{"compound": "Al4GeO10Si", "space_group": "Amm2", "method": "r²SCAN+D3(BJ)", "remark": "doubtful: it includes the strain energy of another functional's geometry", "ΔE_f [eV/atom]": -2.94}
{"compound": "Hf3Ru2Ir", "space_group": "P4/mmm", "method": "r²SCAN+rVV10", "remark": "doubtful: it includes the strain energy of another functional's geometry", "ΔE_f [eV/atom]": -0.93}